Relaxed structures from a DFT study of these cases:
- an O vacancy with added H near the interface of amorphous HfO2 on amorphous Al2O3
- an O vacancy near the interface of amorphous HfO2 on amorphous Al2O3

They can include metastable forms and reference structures, such as a clean host or a free molecule. Learned potentials proposed many of the starting structures, and made any amorphous part.

A periodic cell (Al52HHf40O157, charge +2, net moment 1 μB), relaxed in HSE06:
250
Lattice="11 0 0 0 11 0 0 0 23.3476" pbc="T T T"
O 0.724 4.489 0.097
Hf 0.045 6.524 0.182
Hf 1.129 9.437 0.294
Hf 4.633 2.196 0.422
O 7.078 7.295 0.394
O 2.33 0.123 0.487
O 9.593 3.08 0.472
O 3.87 5.361 0.525
Hf 8.11 1.809 0.797
Hf 8.073 8.859 1.031
Hf 4.447 9.973 1.036
O 9.985 8.123 1.057
O 1.436 7.592 1.445
O 8.52 10.939 1.369
O 7.417 5.036 1.491
O 4.362 7.722 1.46
O 0.807 1.869 1.561
O 6.281 9.744 1.7
O 4.412 0.99 1.975
O 4.988 3.614 2.039
Hf 5.349 5.71 1.967
Hf 10.997 3.707 2.057
O 10.254 5.704 2.052
O 0.569 9.953 2.175
O 3.176 9.827 2.598
Hf 1.95 0.521 2.661
O 6.977 1.679 2.682
O 1.659 4.189 2.902
Hf 10.876 8.056 2.99
O 8.441 8.944 3.104
Hf 8.448 5.376 3.178
Hf 2.932 7.906 3.239
Hf 7.395 10.73 3.236
O 3.909 6.083 3.368
O 6.732 6.644 3.434
O 9.502 3.52 3.463
Hf 5.072 2.335 3.599
O 3.191 1.597 3.991
O 1.267 6.76 4.056
O 7.151 4.109 4.189
O 8.876 0.648 4.295
O 0.882 0.709 4.367
Hf 2.572 4.946 4.423
O 9.397 6.904 4.368
O 6.137 9.817 4.515
O 4.436 3.969 4.693
Hf 8.342 2.514 4.939
Hf 7.553 7.934 4.862
O 0.047 8.945 4.884
O 3.507 8.501 5.041
O 6.291 1.939 5.337
Hf 10.367 10.779 5.46
O 1.82 3.399 5.574
O 8.634 9.468 5.718
Hf 2.252 1.407 5.831
Hf 6.006 4.613 5.853
Hf 0.236 7.146 5.919
O 9.987 1.949 6.149
O 7.438 6.128 6.1
Hf 4.763 9.586 6.075
O 4.097 0.551 6.221
O 10.538 5.182 6.173
O 2.036 5.899 6.273
O 6.454 8.439 6.593
O 7.785 3.659 6.684
O 4.756 6.22 6.673
O 1.22 10.885 6.681
H 5.426 6.918 6.826
O 4.997 3.552 7.303
Hf 0.978 4.156 7.257
Hf 8.873 5.309 7.313
Hf 5.689 1.54 7.447
O 1.269 8.142 7.382
O 7.75 0.943 7.542
Hf 7.759 9.855 7.479
O 9.89 10.555 7.54
O 9.709 7.234 7.584
O 1.679 2.317 7.817
O 5.799 10.499 7.845
Hf 2.961 6.986 7.852
O 3.847 8.827 7.905
Hf 9.593 1.655 8.112
O 10.151 3.748 8.27
Hf 0.716 9.91 8.353
O 1.689 5.462 8.619
O 3.961 1.067 8.802
Hf 4.834 4.152 9.238
O 6.095 2.47 9.28
O 8.556 5.574 9.315
O 4.48 6.126 9.308
O 8.358 9.227 9.282
O 0.044 0.796 9.413
Hf 4.344 10.115 9.47
Hf 2.224 1.728 9.712
Hf 9.478 7.474 9.69
O 2.184 10.444 9.693
O 3.095 3.671 9.89
O 0.082 8.699 9.901
O 8.962 2.212 9.97
O 2.426 7.411 10.02
O 5.808 8.581 10.066
O 0.711 3.722 10.463
Hf 9.578 4.058 10.455
Hf 1.805 5.507 10.645
O 5.873 10.986 10.586
O 10.673 6.106 10.859
Hf 4.537 7.315 10.964
Hf 7.323 9.632 11.04
Hf 5.617 1.851 11.186
O 5.497 3.99 11.158
O 3.686 1.503 11.345
O 3.676 9.147 11.306
Hf 10.157 0.929 11.356
O 8.498 7.865 11.416
Hf 1.578 9.057 11.408
O 1.261 1.477 11.651
O 8.22 0.374 11.769
O 8.243 4.497 11.953
O 3.276 5.976 12.031
O 6.194 6.599 12.034
O 10.951 10.16 12.089
O 10.153 2.808 12.151
Al 0.864 3.204 12.194
Al 6.541 4.875 12.168
Al 10.747 6.367 12.67
O 1.14 7.498 12.707
Al 2.713 1.259 12.825
O 0.797 4.921 12.83
Al 7.595 7.371 12.933
O 6.412 2.014 12.982
O 7.007 9.114 12.971
O 2.103 10.439 13.167
Al 8.059 1.321 13.427
O 2.215 2.979 13.356
O 9.141 6.335 13.499
O 9.829 0.775 13.652
Al 2.82 6.579 13.657
O 4.163 0.68 13.79
O 6.693 4.731 13.9
Al 0.321 10.687 13.857
Al 8.453 4.561 13.974
O 3.541 8.188 13.964
Al 3.537 9.994 14.233
O 8.641 2.829 14.315
O 4.418 5.927 14.493
O 7.106 0.376 14.63
Al 5.575 1.378 14.596
Al 1.59 4.063 14.687
O 6.812 7.399 14.727
Al 6.902 9.615 14.674
O 0.903 1.208 14.823
Al 10.244 2.143 14.868
Al 4.929 7.591 15.018
Al 5.458 4.698 15.125
O 1.967 5.812 15.056
O 10.849 3.892 15.184
O 5.185 9.498 15.201
O 10.832 9.655 15.192
O 5.218 2.973 15.341
O 8.287 9.157 15.668
O 8.455 5.248 15.778
O 2.927 10.625 15.776
Al 8.251 7.313 15.912
Al 2.201 1.255 16.033
O 2.372 3.13 15.994
O 10.033 7.085 16.173
O 9.692 1.24 16.298
Al 9.344 10.44 16.337
Al 10.251 5.199 16.403
Al 0.082 8.477 16.487
O 5.204 0.845 16.565
O 4.401 7.456 16.693
Al 2.222 6.225 16.814
O 5.896 4.937 16.88
Al 4.369 10.281 16.876
Al 5.488 2.49 17.054
O 1.648 7.909 17.146
O 7.237 2.841 17.33
Al 7.668 4.654 17.311
O 0.704 5.487 17.358
Al 8.543 1.688 17.529
O 7.415 7.191 17.499
O 8.044 0.012 17.604
O 10.37 9.714 17.61
O 2.513 1.485 17.735
Al 2.556 3.335 17.768
O 3.202 5.164 17.841
Al 5.694 7.714 17.826
O 9.561 4.333 17.865
O 5.649 9.482 17.948
O 3.086 10.052 18.215
O 4.408 3.133 18.339
Al 4.905 5.014 18.408
Al 2.183 8.657 18.669
Al 7.036 10.201 18.749
O 1.169 3.535 18.917
Al 0.15 5.048 19.042
O 9.138 2.06 19.114
O 7.633 5.114 19.053
O 5.349 6.625 19.147
Al 10.702 10.368 19.22
Al 2.685 0.479 19.257
Al 8.068 6.928 19.258
O 0.867 0.614 19.537
O 9.801 6.806 19.451
O 7.724 8.8 19.532
Al 8.809 3.824 19.557
O 0.704 8.974 19.621
O 6.696 0.434 20.043
O 1.146 6.202 20.027
O 3.045 7.905 19.989
O 2.745 2 20.248
Al 0.987 2.296 20.159
O 5.302 4.435 20.177
O 9.43 10.792 20.344
Al 3.957 3.223 20.387
Al 0.05 7.542 20.409
Al 8.259 1.289 20.497
O 10.25 4.222 20.508
O 3.731 10.632 20.58
O 7.82 3.032 20.832
Al 2.705 6.301 20.848
Al 5.758 6.053 20.903
O 7.321 6.917 20.98
Al 5.277 0.267 21.227
O 2.982 4.527 21.179
Al 7.26 8.646 21.238
Al 3.976 8.886 21.164
O 5.049 2.227 21.395
O 5.679 9.356 21.433
Al 6.37 3.433 21.635
O 4.386 6.937 21.7
O 0.433 2.397 21.855
O 0.133 8.05 22.118
Al 9.507 10.644 22.098
O 8.45 1.029 22.28
Al 10.336 3.853 22.307
O 6.385 5.043 22.307
O 8.414 9.299 22.386
O 2.035 6.375 22.564
O 9.423 5.511 22.706
O 0.077 10.912 22.775
Al 2.519 4.528 22.946
O 3.168 8.878 22.859
O 5.079 0.327 22.996
Al 1.274 1.492 23.198
O 2.775 2.753 23.241
Al 7.723 5.757 23.196
O 6.553 2.686 23.311
Al 3.533 7.077 23.34

A periodic cell (Al52HHf40O157, charge +2, net moment 1 μB), relaxed in HSE06:
250
Lattice="11 0 0 0 11 0 0 0 23.3476" pbc="T T T"
O 0.723 4.494 0.137
Hf 0.036 6.516 0.214
Hf 1.126 9.446 0.31
Hf 4.633 2.207 0.407
O 2.316 0.123 0.511
O 9.601 3.062 0.513
O 3.886 5.37 0.507
O 6.97 7.172 0.503
Hf 8.102 1.788 0.786
O 9.881 8.088 1.043
Hf 7.966 8.809 0.996
Hf 4.413 9.985 1.031
O 8.478 10.89 1.349
O 4.328 7.74 1.442
O 1.364 7.623 1.485
O 0.844 1.899 1.617
O 7.458 4.95 1.559
O 6.237 9.712 1.73
Hf 5.416 5.733 1.909
O 4.357 0.999 1.971
O 5.004 3.614 1.998
Hf 10.997 3.739 2.109
O 10.213 5.71 2.093
O 0.578 9.923 2.24
O 6.96 1.614 2.638
O 3.171 9.804 2.63
Hf 1.997 0.549 2.7
O 1.632 4.278 2.987
Hf 10.686 8.113 2.96
O 8.483 8.925 3.066
Hf 2.974 7.856 3.209
Hf 7.403 10.7 3.231
Hf 8.401 5.349 3.305
O 3.936 6.095 3.335
O 6.738 6.678 3.342
O 9.521 3.523 3.534
Hf 5.116 2.347 3.562
O 3.234 1.609 4.03
O 1.259 6.993 3.991
O 7.065 3.954 4.115
O 8.908 0.61 4.261
O 9.471 6.971 4.317
O 0.925 0.725 4.396
Hf 2.65 4.931 4.496
O 6.181 9.706 4.529
O 4.462 3.973 4.659
O 0.025 8.994 4.824
Hf 8.37 2.455 4.926
Hf 7.546 7.923 4.85
O 3.573 8.375 5.022
O 6.3 1.826 5.295
Hf 10.387 10.789 5.481
O 1.842 3.401 5.585
O 7.615 5.979 5.678
O 8.652 9.442 5.709
Hf 6.073 4.497 5.847
Hf 2.289 1.392 5.871
Hf 0.129 7.162 5.882
Hf 4.797 9.454 6.107
O 4.09 0.416 6.227
O 10.006 1.923 6.157
O 10.434 5.208 6.189
O 1.913 5.959 6.209
O 7.833 3.554 6.63
O 6.512 8.302 6.629
O 1.23 10.876 6.694
O 4.886 3.385 7.154
Hf 0.883 4.146 7.209
Hf 5.677 1.452 7.374
Hf 8.742 5.295 7.378
O 1.102 8.181 7.378
O 7.737 0.872 7.518
Hf 7.794 9.776 7.491
O 9.882 10.553 7.545
O 9.538 7.239 7.582
O 1.662 2.319 7.814
H 6.23 6.394 7.804
O 5.812 10.404 7.836
O 6.45 5.45 7.867
Hf 2.738 7.053 7.917
O 3.783 8.803 7.908
Hf 9.529 1.651 8.124
O 10.099 3.734 8.272
Hf 0.699 9.98 8.404
O 1.5 5.482 8.575
O 4.023 1.066 8.832
Hf 4.991 4.264 8.991
O 6.159 2.509 9.116
O 4.26 6.175 9.288
O 8.378 9.217 9.317
O 0.012 0.804 9.407
O 8.663 5.57 9.412
Hf 4.344 10.093 9.468
Hf 2.27 1.818 9.71
O 3.178 3.75 9.728
Hf 9.516 7.453 9.737
O 2.203 10.485 9.709
O 0.073 8.742 9.932
O 8.95 2.216 9.996
O 2.294 7.419 10.036
O 5.809 8.56 10.052
O 0.8 3.666 10.489
Hf 9.617 4.055 10.492
Hf 1.945 5.395 10.546
O 5.878 10.99 10.583
O 10.739 6.069 10.912
Hf 5.616 1.917 10.972
O 5.57 4.066 10.972
Hf 4.548 7.291 10.966
Hf 7.324 9.62 11.049
O 3.703 1.638 11.329
O 3.672 9.112 11.283
Hf 10.202 0.896 11.352
O 8.505 7.861 11.435
Hf 1.575 9.011 11.439
O 1.297 1.447 11.64
O 8.274 0.323 11.761
O 8.267 4.484 11.978
O 3.273 5.994 12.028
O 6.206 6.581 12.033
Al 6.55 4.845 12.136
O 10.988 10.149 12.129
O 10.188 2.774 12.156
Al 0.898 3.167 12.234
Al 10.798 6.323 12.707
Al 2.751 1.233 12.794
O 6.491 2.095 12.766
O 1.156 7.501 12.805
O 0.822 4.861 12.924
Al 7.602 7.359 12.948
O 6.991 9.105 12.984
O 2.142 10.45 13.223
Al 8.12 1.334 13.357
O 2.243 2.924 13.393
O 9.156 6.317 13.512
O 4.256 0.651 13.674
O 9.844 0.764 13.665
Al 2.795 6.6 13.658
O 6.646 4.636 13.883
Al 0.344 10.686 13.896
Al 8.43 4.554 13.983
O 3.584 8.191 13.963
Al 5.644 1.526 14.246
O 8.643 2.818 14.297
Al 3.611 10.011 14.269
O 7.045 0.453 14.542
O 4.407 5.867 14.473
Al 1.575 4.091 14.681
O 6.809 7.333 14.715
Al 6.875 9.682 14.664
O 0.883 1.206 14.876
Al 10.238 2.137 14.895
Al 4.941 7.539 15.007
Al 5.419 4.615 15.133
O 1.964 5.837 15.074
O 10.845 3.876 15.228
O 10.83 9.648 15.219
O 5.203 9.49 15.251
O 5.236 2.819 15.386
O 8.25 9.176 15.647
O 8.442 5.216 15.782
O 3.066 10.782 15.782
Al 8.224 7.313 15.902
O 2.388 3.181 16.003
Al 2.191 1.324 16.053
O 9.995 7.084 16.193
O 9.665 1.228 16.306
Al 10.246 5.197 16.422
Al 9.337 10.427 16.357
Al 0.06 8.461 16.508
O 4.338 7.349 16.659
Al 2.253 6.25 16.823
O 5.854 4.886 16.877
Al 4.34 10.305 17.01
Al 5.507 2.407 17.157
O 1.627 7.918 17.164
O 5.3 0.731 17.276
Al 7.642 4.669 17.322
O 7.25 2.855 17.361
O 0.706 5.509 17.367
Al 8.525 1.669 17.545
O 7.37 7.135 17.476
O 10.354 9.698 17.632
O 8.029 10.993 17.596
O 2.449 1.532 17.757
Al 2.519 3.375 17.791
Al 5.629 7.614 17.802
O 9.566 4.362 17.904
O 3.172 5.172 17.894
O 5.538 9.337 18.001
O 2.97 10.064 18.222
O 4.375 3.152 18.382
Al 4.878 4.969 18.429
Al 2.115 8.657 18.701
Al 6.887 10.246 18.666
O 1.14 3.552 18.947
Al 0.12 5.058 19.047
O 9.145 2.035 19.123
O 7.612 5.114 19.07
O 5.309 6.569 19.151
Al 8.035 6.95 19.244
Al 10.668 10.367 19.242
Al 2.645 0.503 19.261
O 9.762 6.827 19.476
O 7.675 8.845 19.45
O 0.826 0.622 19.56
Al 8.793 3.81 19.565
O 0.66 8.975 19.67
O 3.015 7.903 19.992
O 6.678 0.411 20.066
O 1.1 6.206 20.064
Al 0.948 2.304 20.179
O 5.306 4.409 20.229
O 2.706 2.002 20.281
Al 3.93 3.214 20.394
Al 0.006 7.544 20.448
O 9.415 10.763 20.389
Al 8.246 1.255 20.498
O 10.225 4.206 20.539
O 3.707 10.638 20.573
O 7.795 2.998 20.817
Al 2.68 6.299 20.844
Al 5.762 6.05 20.912
O 7.28 6.972 20.951
Al 7.225 8.707 21.14
Al 3.95 8.896 21.147
Al 5.252 0.272 21.228
O 2.962 4.532 21.184
O 5.017 2.218 21.418
O 5.642 9.363 21.447
Al 6.352 3.434 21.612
O 4.376 6.937 21.688
O 0.421 2.392 21.894
Al 9.473 10.612 22.139
O 0.117 8.056 22.164
O 8.435 1.013 22.289
Al 10.329 3.841 22.337
O 6.425 5.04 22.314
O 8.343 9.269 22.383
O 2.024 6.382 22.583
O 9.421 5.5 22.738
O 0.034 10.901 22.844
O 3.142 8.886 22.854
O 5.077 0.323 23.008
Al 2.518 4.538 22.954
Al 1.272 1.517 23.241
O 6.559 2.683 23.295
O 2.768 2.763 23.256
Al 7.738 5.682 23.278
Al 3.545 7.076 23.31

A periodic cell (Al52HHf40O157, net moment 1 μB), relaxed in HSE06:
250
Lattice="11 0 0 0 11 0 0 0 23.3476" pbc="T T T"
Al 3.498 7.1 0.002
O 0.716 4.505 0.12
Hf 0.021 6.537 0.222
Hf 1.114 9.466 0.312
Hf 4.63 2.22 0.43
O 2.332 0.14 0.496
O 9.594 3.078 0.496
O 3.853 5.391 0.519
O 7.049 7.238 0.478
Hf 8.1 1.803 0.797
Hf 4.424 9.989 1.048
O 9.971 8.148 1.083
Hf 8.036 8.851 1.052
O 1.439 7.613 1.436
O 8.508 10.927 1.354
O 4.345 7.758 1.453
O 0.828 1.9 1.595
O 7.444 4.984 1.582
O 6.259 9.77 1.706
O 4.362 1.025 1.985
O 4.991 3.641 1.998
Hf 5.372 5.752 1.95
Hf 10.971 3.741 2.094
O 10.211 5.697 2.07
O 0.602 9.995 2.185
O 6.97 1.668 2.605
Hf 2.016 0.573 2.691
O 3.201 9.846 2.655
O 1.647 4.215 2.92
Hf 10.912 8.106 2.999
O 8.408 8.982 3.094
Hf 8.387 5.371 3.342
O 3.898 6.082 3.335
Hf 2.94 7.91 3.263
Hf 7.364 10.75 3.267
O 6.706 6.692 3.353
O 9.497 3.541 3.525
Hf 5.133 2.407 3.598
O 3.259 1.631 4.046
O 1.257 6.781 4.037
O 7.014 3.961 4.149
O 8.938 0.616 4.238
O 9.487 6.997 4.299
O 0.948 0.718 4.393
Hf 2.581 4.952 4.443
O 6.138 9.701 4.501
O 4.448 4.007 4.695
Hf 7.564 7.964 4.821
Hf 8.357 2.46 4.916
O 0.082 8.977 4.878
O 3.533 8.366 5.104
O 6.352 1.665 5.219
O 1.787 3.392 5.55
Hf 10.4 10.785 5.475
O 7.629 6.006 5.644
O 8.666 9.474 5.703
Hf 2.298 1.406 5.868
Hf 6.038 4.629 5.907
Hf 0.103 7.106 5.879
Hf 4.813 9.454 6.113
O 4.103 0.415 6.247
O 10.023 1.908 6.166
O 10.373 5.186 6.197
O 1.882 5.897 6.231
O 7.833 3.522 6.575
O 6.537 8.347 6.59
H 4.365 6 6.675
O 1.259 10.879 6.703
O 4.914 3.326 7.125
Hf 0.847 4.145 7.175
Hf 5.714 1.426 7.34
Hf 8.637 5.296 7.428
O 1.143 8.131 7.373
O 7.771 0.842 7.52
Hf 7.817 9.748 7.5
O 9.517 7.226 7.623
O 9.916 10.52 7.551
O 1.674 2.33 7.809
Hf 2.81 7.001 7.824
O 6.553 5.279 7.867
O 3.816 8.77 7.918
O 5.832 10.39 7.857
Hf 9.556 1.633 8.13
O 10.091 3.734 8.307
Hf 0.732 9.925 8.377
O 1.514 5.477 8.548
O 4.051 1.034 8.852
Hf 5.199 4.264 8.918
O 6.212 2.442 9.103
O 8.397 9.227 9.346
O 0.049 0.785 9.402
O 4.182 6.047 9.364
O 8.647 5.561 9.466
Hf 4.357 10.069 9.469
Hf 2.301 1.793 9.689
O 3.29 3.656 9.662
O 2.222 10.446 9.705
Hf 9.519 7.428 9.769
O 0.098 8.708 9.932
O 9 2.201 10.011
O 2.371 7.409 10.039
O 5.814 8.541 10.063
Hf 2.229 5.287 10.396
O 0.903 3.72 10.527
Hf 9.668 4.082 10.497
O 5.87 10.97 10.621
Hf 5.604 1.91 10.949
O 5.636 4.049 10.949
O 10.672 6.063 10.961
Hf 4.542 7.295 10.968
Hf 7.336 9.622 11.057
Hf 10.231 0.902 11.334
O 3.705 1.63 11.346
O 3.684 9.109 11.323
Hf 1.585 8.971 11.419
O 8.492 7.872 11.458
O 1.308 1.455 11.642
O 8.296 0.316 11.768
O 8.296 4.479 12.002
O 6.207 6.573 12.046
O 10.223 2.78 12.142
Al 6.58 4.844 12.127
O 3.286 5.984 12.06
O 0.004 10.138 12.122
Al 0.926 3.194 12.248
Al 10.812 6.303 12.72
Al 2.75 1.233 12.8
O 6.492 2.082 12.752
O 1.168 7.492 12.838
Al 7.596 7.362 12.959
O 6.979 9.107 13.001
O 0.759 4.827 13.059
O 2.143 10.461 13.24
Al 8.13 1.333 13.342
O 2.26 2.925 13.411
O 9.149 6.333 13.542
O 4.256 0.655 13.696
O 9.854 0.765 13.67
Al 2.773 6.614 13.665
O 6.654 4.638 13.881
Al 0.349 10.683 13.886
Al 8.442 4.559 13.971
O 3.577 8.198 13.997
Al 5.651 1.533 14.239
O 8.654 2.821 14.289
Al 3.603 10.018 14.277
O 7.055 0.463 14.546
O 4.407 5.879 14.498
Al 1.551 4.101 14.694
O 6.8 7.333 14.734
Al 6.872 9.693 14.671
O 0.881 1.206 14.893
Al 10.239 2.132 14.905
Al 4.935 7.544 15.025
Al 5.428 4.629 15.128
O 1.97 5.846 15.101
O 10.83 9.65 15.221
O 10.841 3.848 15.304
O 5.204 9.504 15.272
O 5.244 2.836 15.373
O 8.25 9.179 15.649
O 8.44 5.22 15.792
O 3.055 10.778 15.794
Al 8.224 7.31 15.902
O 2.393 3.19 16.011
Al 2.199 1.331 16.055
O 9.994 7.088 16.209
O 9.651 1.224 16.311
Al 10.242 5.194 16.437
Al 9.336 10.426 16.356
Al 0.062 8.465 16.511
O 4.346 7.374 16.683
Al 2.245 6.253 16.838
O 5.855 4.89 16.881
Al 4.354 10.309 17.003
Al 5.501 2.428 17.143
O 5.28 0.757 17.235
O 1.628 7.926 17.172
Al 7.641 4.667 17.324
O 7.247 2.857 17.356
O 0.7 5.519 17.383
O 7.374 7.157 17.487
Al 8.514 1.665 17.55
O 10.355 9.705 17.635
O 8.025 10.987 17.608
O 2.454 1.537 17.762
Al 2.523 3.38 17.797
Al 5.638 7.637 17.82
O 9.562 4.369 17.916
O 3.174 5.183 17.906
O 5.557 9.362 18.019
O 2.984 10.067 18.225
O 4.381 3.166 18.385
Al 4.883 4.985 18.44
Al 2.125 8.664 18.707
Al 6.916 10.234 18.707
O 1.139 3.556 18.95
O 9.135 2.049 19.123
Al 0.118 5.065 19.057
O 7.605 5.12 19.066
O 5.314 6.586 19.163
Al 10.673 10.374 19.245
Al 2.66 0.506 19.264
Al 8.032 6.953 19.257
O 9.762 6.826 19.472
O 7.693 8.843 19.49
O 0.837 0.625 19.558
Al 8.789 3.824 19.569
O 0.662 8.979 19.665
O 3.023 7.915 19.999
O 6.679 0.425 20.068
O 1.109 6.219 20.05
Al 0.96 2.306 20.181
O 5.305 4.429 20.239
O 2.716 2.009 20.276
Al 3.936 3.226 20.404
Al 0.005 7.547 20.446
O 9.416 10.784 20.378
Al 8.242 1.274 20.504
O 10.22 4.225 20.537
O 3.716 10.642 20.575
O 7.787 3.018 20.816
Al 5.751 6.064 20.941
Al 2.68 6.311 20.854
O 7.279 6.966 20.956
Al 5.255 0.283 21.241
O 2.961 4.54 21.182
Al 7.242 8.695 21.192
Al 3.959 8.898 21.168
O 5.027 2.226 21.406
O 5.654 9.37 21.446
Al 6.352 3.449 21.632
O 4.366 6.951 21.71
O 0.425 2.411 21.882
O 0.09 8.057 22.147
Al 9.479 10.636 22.133
O 8.435 1.031 22.281
Al 10.331 3.863 22.337
O 6.418 5.057 22.336
O 8.375 9.289 22.396
O 2.008 6.392 22.564
O 9.411 5.513 22.732
O 0.054 10.929 22.797
O 3.143 8.899 22.856
O 5.071 0.338 23.011
Al 2.507 4.55 22.958
Al 1.272 1.52 23.233
O 2.771 2.775 23.246
O 6.552 2.692 23.295
Al 7.737 5.705 23.307
